First-principles data

* orthorhombic C5HfNbTa2Zr [Imm2], +1.5% biaxial strain in the (001) plane: DFT (PBEsol) theoretical band gap 0.00 eV